DFT results

Crystal & Space group & System & Functional & Remark & Substitution energy E_sub [eV] \\
\hline
Sr4Mg3 & Cmmm & Cd substituting for Mg, 1 in 12 & vdW-DF-C09 & doubtful: it includes the strain energy of another functional's geometry & -0.2 \\